1. gas-phase EI fragmentation pathway WO2F2 + e⁻ → WO2F + F⁺ + 2e⁻: r2SCAN-D4//ωB97X-D3(BJ) (remark: not checked against measurements) thermochemical threshold energy at 0 K 23.71 eV
2. ZB InP, substitutional nickel impurity at the indium site (Ni_In): DD-RSH-CAM (remark: this charge state isn't settled) distance from the Ni atom to its nearest neighbour, P (charge -1) 2.42 Å, displacement of the Ni atom from the lattice site (charge -1) 0.06 Å
3. short-circuited SrRuO3/BaTiO3/SrRuO3 (001) capacitor with a tetragonal P4mm film and RuO2-terminated electrodes, 9 cation planes thick, ending in BaO, cubic perovskite SrRuO3 strained to fit the film, abrupt single-domain model, polarity named as it started: LDA on r2SCAN+rVV10 geometries (remark: not checked against measurements; the film is so thin that its interfaces distort its middle; the film lost most of its polarization as it relaxed) out-of-plane electric field in the film (negative if it opposes the polarization) -0.4 MV/cm
4. splitting of chemisorbed SiBrN(CH3)2 into adsorbed SiN(CH3)2 and a bromine adatom on Si-terminated C54-type TiSi2(111): RPBE//rev-vdW-DF2 activation barrier from the adsorbed reactant 0.30 eV
5. the reaction SiH3N(CH3)2* → SiH2N(CH3)2* + H* on Si-terminated ZrSi2(021) (axes c < a < b): RPBE//rev-vdW-DF2 (remark: DFT didn't follow the whole path; the reactant is unbound in this method, so this means little) activation barrier from the adsorbed reactant 0.20 eV
6. α-AlF3(01-12) at its fivefold site, reaction Al* + 3 F* + 3 Zn(C2H5)2(g) → Al vacancy + Al(C2H5)3(g) + 3 ZnF(C2H5)(g) at a top Al atom (originally bonded to 5 F), 1.92 nm² cell: HSE06-D3(BJ)//r2SCAN+rVV10 (remark: r2SCAN+rVV10 missed its lab check on which materials etch) overall reaction energy per atom removed 7.45 eV
7. bare buckled-dimer Ge(100), p(2×2) cell, following fluorine adsorption to 6.3 × 10¹⁴ cm⁻², removal of one surface atom as GeF2(g), 1.28 nm² cell: RPBE//r2SCAN+rVV10 (remark: not checked against measurements; an upper bound) removal energy (at the easiest site found, with any ligands taken from the surface) 1.34 eV
8. ordered Hf0.5Zr0.5O2 (Cmmm), substitutional germanium impurity at the hafnium site (Ge_Hf): DD-RSH-CAM (remark: the carriers may be the host's own; a charge may not be stable) transition level above valence band (+2/+1) 1.19 eV, transition level below conduction band (+2/+1) 5.26 eV
9. baddeleyite-type HfO2, cobalt interstitial (Co_i), net spin 0 μB at charge -1 and 1 μB at charge -2: DFT-HSE06 (remark: a lower electronic state was found; one charge is never the lowest (negative U); the carrier changes its orbital on the way; one vibration describes it poorly; from an extrapolated curve; such barriers missed their lab check, and real ones can be far lower) Marcus capture barrier (electron capture at charge -1) 0.66 eV
10. SiC (P63mc), Pb on Si's site at the quadruple Shockley stacking fault (4,4) on (0001), 4H polytype, Zhdanov numbers counted towards the Si face, charge 0: r2SCAN (VASP) Bader charge of Pb (on the site nearest the fault plane) 1.1 e, shortest Pb-C distance (on the site nearest the fault plane) 2.149 Å, displacement of Pb off its site (on the site nearest the fault plane) 0.00 Å, Bader charge of Pb (far from the fault) 1.1 e, shortest Pb-C distance (far from the fault) 2.149 Å, displacement of Pb off its site (far from the fault) 0.01 Å
11. polar orthorhombic (Pca21) HfO2 with Al on 6.25% of the cation sites and compensating vacancies on 1.56% of the O sites, with the dopants filling adjacent cation planes in turn, normal to the polar phase's b axis, stress-free, Hf30Al2O63 cell: DFT (LDA) mean static permittivity (at fixed strain) 21.7, static permittivity along the long axis a (at fixed strain) 18.3, static permittivity along b (at fixed strain) 23.6, static permittivity along the polar axis c (at fixed strain) 23.3
12. elementary step Si(CH3)(OH)* + * → CH3* + SiOH* on Mo(110): harmonic transition-state theory on RPBE//rev-vdW-DF2 log10 of the forward rate constant in s⁻¹ (200 °C) 7.3, log10 of the forward rate constant in s⁻¹ (300 °C) 8.3, log10 of the forward rate constant in s⁻¹ (400 °C) 9.0, log10 of the backward rate constant in s⁻¹ (300 °C, per site at unit coverages) 3.6
13. coherent epitaxial film of Al0.25Ga0.75As on the (001) surface of GaAs, Al atom (bonded to 4 As at 2.45 Å; 0.7 Å into the Al0.25Ga0.75As from the interface) in a stack: r2SCAN ΔSCF on HSE06 geometries (remark: atoms' shifts narrowly missed their lab check; one small model of the interface; the alloy is an ordered stand-in; the frozen core made Al's shifts 12% off in test molecules) core-level Al 2p binding-energy shift (relative to the mean line inside the Al0.25Ga0.75As) -0.01 eV
14. SiHN(CH3)2* → N(CH3)2* + SiH* on Si-terminated RhSi(011) (MnP type, lattice parameters b < a < c): optB88-vdW//rev-vdW-DF2 (remark: not checked against measurements) reaction energy (each species adsorbed separately) 0.54 eV
15. Sb_Pd defect 2.3 Å below the Pd(111) surface: rev-vdW-DF2 (remark: this method missed its lab check on pure metals) substitution energy (Sb taken from gaseous SbH3 minus 3/2 H2, Pd returned to solid Pd) -3.53 eV, segregation energy (from the like site 4.5 Å deep, negative if this site is favored) -0.11 eV
16. InGaZnO4 in a low-density amorphous state at 4.75 g/cm³, defect-free, quenched sample 5: LAK ΔSCF on r2SCAN geometries (remark: such values missed their lab check; a learned potential made the glass) change in the mean binding-energy difference O 1s less In 3d (relative to crystalline In2O3) 0.19 eV, change in the mean binding-energy difference O 1s less Ga 2p (relative to crystalline β-Ga2O3) -0.10 eV, change in the mean binding-energy difference O 1s less Zn 2p (relative to crystalline ZnO) -0.17 eV
17. amorphous Al2O3 with 7.2 OH/nm², butanal adsorbed, 1.11 nm² cell: rev-vdW-DF2//r2SCAN+rVV10 (remark: not checked against measurements; includes a surface proton's move; one patch of a glass that a learned potential made; the slab has a lower form) molecular adsorption energy (negative if bound) -1.04 eV
18. β-Si3N4(0001) facet functionalized with F at 6.0/nm² and NH at 6.0/nm², ligand transfer F* + BCl3 → Cl* + BFCl2, which hands Cl to a top Si atom (originally bonded to 3 N and 1 F), 1.50 nm² cell: r2SCAN+rVV10 Cl-Si distance at the transition state (a bond that the reaction forms) 2.43 Å, B-F distance at the transition state (a bond that the reaction forms) 1.44 Å, B-Cl distance at the transition state (a bond that the reaction breaks) 1.94 Å, F-Si distance at the transition state (a bond that the reaction breaks) 2.23 Å, lower bound on the transition state's imaginary frequency 154 cm-1
19. MgAl2O4 spinel (Fd-3m), substitutional carbon impurity at the oxygen site (C_O): DFT-r2SCAN (remark: the spin is unsure; this charge state isn't settled) local moment on the C atom (charge +3, in its PAW sphere) 0.41 μB, local moment on the C atom (charge +1, in its PAW sphere) 1.24 μB, local moment on the C atom (charge 0, in its PAW sphere) 0.79 μB, local moment on the C atom (charge -1, in its PAW sphere) 0.39 μB
20. amorphous oxide with a metal composition of In:Ga:Zn = 1:1:4, O atom (bonded to 2 Ga and 2 Zn at 1.87 to 2.08 Å), defect-free, quenched sample 4: r2SCAN with semicore states (remark: such values missed their lab check; a learned potential made the glass) quadrupole coupling C_Q of ¹⁷O -2.60 MHz
21. the gas-phase dissociative ionization e⁻ + RhHCl → RhH + Cl⁺ + 2 e⁻: ωB97M-V//ωB97X-D3(BJ) (remark: not checked against measurements) thermochemical threshold energy at 0 K 16.19 eV
22. one Ti atom on suspended single-layer h-BN with a 21.8° tilt GB made of 5-7 rings, N-N bonded: rev-vdW-DF2 on r2SCAN+rVV10 geometries (remark: the same calculation in r2SCAN+rVV10 missed its lab check) binding energy (at its deepest site, against the free atom, positive if bound) 3.64 eV, energy relative to an adatom on the pristine sheet (at its deepest site) -2.73 eV
23. amorphous oxide with a metal composition of In:Ga:Zn = 1:3:2, Zn atom (bonded to 4 O; to 5 O without the defect; 2.92 Å from the defect) at interstitial H (charge -1; as H on metal; nearest metals Ga at 1.6 Å, Ga at 2.4 Å, Zn at 2.4 Å, Ga at 2.8 Å and Zn at 2.9 Å): LAK on r2SCAN geometries (remark: such values missed their lab check; a learned potential made the glass; usually not the lowest form at this charge; includes a lasting rearrangement of the glass) quadrupole coupling C_Q of ⁶⁷Zn 32.1 MHz
24. Ga-substituted polar orthorhombic Hf0.75Zr0.25O2 with Ga on 6.25% of cation sites and 1.56% of the O sites vacant to compensate it, stress-free, one quasi-random Hf23Zr7Ga2O63 cell: DFT-HSE06 (remark: not checked against measurements) Hill bulk modulus 197 GPa, Hill shear modulus 97 GPa
25. intermetallic Y3Pd4 (R-3), r2SCAN structure: r2SCAN with spin–orbit coupling + Boltzmann transport with a constant mean free path (remark: not checked against measurements) transverse orbital magnetoresistance Δρ/ρ (averaged over three axes, with field times mean free path at 100 T nm) 2.8 %, transverse orbital magnetoresistance Δρ/ρ (averaged over three axes, with field times mean free path at 1000 T nm) 60 %, longitudinal orbital magnetoresistance Δρ/ρ (averaged over three axes, with field times mean free path at 100 T nm) 1.5 %, longitudinal orbital magnetoresistance Δρ/ρ (averaged over three axes, with field times mean free path at 1000 T nm) 28 %
26. amorphous oxide with a metal composition of In:Ga:Zn = 2:1:1, Ga atom (bonded to 4 O at 1.82 to 1.87 Å), defect-free, quenched sample 4: r2SCAN with semicore states (remark: such values missed their lab check; a learned potential made the glass) quadrupole coupling C_Q of ⁷¹Ga 11.0 MHz
27. intermetallic La3Pt4Zn4 (Immm), r2SCAN structure, axes a < b < c: HSE06 + Boltzmann transport with a constant mean free path (remark: not checked against measurements) transverse orbital magnetoresistance Δρ/ρ (averaged over three axes, with field times mean free path at 100 T nm) 2.9 %, transverse orbital magnetoresistance Δρ/ρ (averaged over three axes, with field times mean free path at 1000 T nm) 62 %, longitudinal orbital magnetoresistance Δρ/ρ (averaged over three axes, with field times mean free path at 100 T nm) 1.5 %, longitudinal orbital magnetoresistance Δρ/ρ (averaged over three axes, with field times mean free path at 1000 T nm) 21 %
28. OH-containing amorphous SiO2 (OH/Si molar ratio 1/6, cell composition Si36O75H6), one CO molecule, at one cell's bottleneck, in a ring of 6 Si and 6 O atoms, centred 1.93 Å from the nearest atom of the undisturbed glass, closest contact C to O 2.47 Å, at the transition state: r2SCAN+rVV10 (remark: the glass is a bond-switching model) Bader charge of the molecule -0.05 e, bond length in the molecule 1.143 Å, largest displacement of an atom of the glass 0.66 Å, strain energy of the glass 0.41 eV
29. gaseous IrI, name: iridium monoiodide: PBE0-D3(BJ)//ωB97X-D3(BJ) (remark: not checked against measurements; a ground state's spin is unsure) adiabatic electron affinity 1.93 eV
30. amorphous Ga-Zn oxide (Ga:Zn = 5:1), Ga atom (neighbours O at 1.81, 1.82, 1.83 and 1.92 Å; nearest metal Ga at 2.87 Å; 3.07 Å from the defect) at an O vacancy (charge +1; the missing O was bonded to 2 Ga and 1 Zn; nearest metals Ga at 1.9 Å, Ga at 1.9 Å, Zn at 2.6 Å, Ga at 3.1 Å and Ga at 3.3 Å): DFT-r2SCAN (remark: a learned potential made the glass; this form is never the stable one in HSE06) net s spin on the atom (in its PAW sphere) -0.002 electrons, net p spin on the atom (in its PAW sphere) -0.003 electrons, net d spin on the atom (in its PAW sphere) 0.000 electrons
31. bare monoclinic ZrO2(-111), Cl atom (in Cl3Hf; bonded to Hf) of the adsorbed product of the step HfCl4 → HfCl3* + Cl*, coverage 0.75 per nm²: HSE06 ΔSCF on r2SCAN+rVV10 geometries (remark: its lab check passed, but had no case like this; the product may have lower forms) core-level Cl 2p3/2 binding energy (from the vacuum level of the adsorbate-free surface, calibrated to one measured line) 204.47 eV
32. amorphous oxide with a metal composition of In:Ga:Zn = 1:4:1, Ga atom (bonded to 4 O; 2.42 Å from the defect) at an O vacancy holding two H (charge +2; as one H on metal and a hydroxyl; the missing O was bonded to 1 In and 2 Ga; nearest metals Ga at 1.6 Å, Ga at 2.0 Å, In at 2.6 Å, Ga at 3.2 Å and Ga at 3.3 Å): DFT-r2SCAN (remark: not checked against measurements; a learned potential made the glass; without the cell's charged background, about 0.2 eV higher per unit of positive charge; with the core hole its sign may differ) initial-state Ga 1s binding-energy shift (relative to its element's mean in the defect-free film) -0.07 eV, initial-state Ga 1s binding-energy shift (relative to the same atom without the defect) 0.24 eV